Calculations on a surface Hf atom (bonded to 5 F and O, and to N of the adsorbate; 1.7 Å below the adsorbate-free surface's top heavy atom) beside intact adsorbed N2H4 on non-crystalline HfO₂ carrying 6.7 fluorine atoms per nm² of surface (adsorption density 0.84 nm⁻²) with HSE06 ΔSCF on r2SCAN+rVV10 geometries (remark: its lab check passed, but had no case like this; one small patch, and a learned potential made the glass; the surface is metastable, as it has a lower form; its calibration, in a metal, may not carry over; a bond of the surface opens; less sure for a transition metal in a compound) yield a Hf 4f7/2 core-level binding energy (CLBE, from the surface's pre-adsorption vacuum level, aligned to one measured peak) of 23.29 eV.